First-principles data

formula  symmetry  theory  result
B3 S6 Sb1  R3  r2SCAN with spin-orbit coupling  spin splitting at the top of the valence band with the r2SCAN meta-GGA 0.000 meV; conduction-band-edge spin splitting calculated with r²SCAN 55 meV; valley splitting Δv of the valence band edge at the r²SCAN level 0.000 meV
Co1 Fe2 S6  P-1  r2SCAN+rVV10  volumetric mass density 4.91 g/cm3; E_coh 4.23 eV per atom; total DOS at the Fermi energy 0.174 per eV per atom
Br6 Cs2 Ga1 Sb1  Fm-3m  DFT-HSE06  calculated Eg^dir 0.26 eV
RbMnO2  Cmcm  a learned potential, harmonic, on a structure that the potential relaxed and DFT didn't  minimum optical mode frequency at Γ from a machine-learning force field (MLFF, imaginary modes negative) 72 cm^-1; highest Γ-point phonon frequency without LO-TO splitting (machine-learning potential) 652 cm^-1; phonon ω_min over cell-doubling q (ML potential, < 0 if imaginary) 36 cm^-1; most negative phonon frequency (MLIP, 0 if no imaginary modes) 0 cm^-1; highest phonon frequency from a machine-learned interatomic potential 723 cm^-1; MLIP-predicted mean phonon wavenumber 295 cm^-1
Ba4 Bi4 Ca1 Cd1  I222  DFT-HSE06  calculated Eg^dir 1.05 eV
hexagonal GeSb4Te7  P-3m1  DFT-HSE06  calculated Eg^dir 0.54 eV
rubidium iodide  F-43m  DFT-r2SCAN  net magnetic moment μ 0.00 Bohr magnetons per atom
Br5 Rb1 Tl4  Immm  DFT-HSE06  calculated Eg^dir 3.23 eV; calculated Eg (with SOC) 2.96 eV
Gd2 Rh3 Si5  Ibam  DFT-r2SCAN  highest magnetic moment on any atom 7.06 Bohr magnetons; saturation magnetization 0.00 T; magnitude of the spin polarisation P at the Fermi energy 0.0 %; energy by which FM order is favored over the best competing order -6 meV per magnetic atom
Co1 K2 O4 Pb1  C2  DFT-r2SCAN  average volume per atom 18.1 Å3/atom
Ca2GaSi  Amm2  DFT-r2SCAN  formation energy -0.60 eV per atom
Al1 Si1 Te3  P-31m  r2SCAN+rVV10  volumetric mass density 4.99 g/cm3; formation energy with respect to competing phases -26 meV atom⁻¹; E_coh 3.54 eV per atom
As1 Eu2 H2  P-3m1  DFT-r2SCAN  volumetric mass density 6.22 g/cm3; formation energy with respect to competing phases 71 meV atom⁻¹; E_coh 3.28 eV per atom; total DOS at the Fermi energy 0.91 per eV per atom
Br9 Cl4 Tl1 W6  Imm2  r2SCAN+rVV10  formation energy -0.69 eV per atom
Au3 Te2 Tl2  R-3m  r2SCAN+rVV10  average volume per atom 27.1 Å3/atom
barium manganese carbonate  R-3  DFT-r2SCAN  net magnetic moment μ 0.00 Bohr magnetons per atom